Compound, Symmetry, Theory, Remark, Enthalpy of mixing ΔH_mix from the Pna21 end members ZnP2 and ZnAs2 [meV atom⁻¹]
Zn4As5P3, P1, B1WC, doubtful: it includes the strain energy of another functional's geometry, 18.25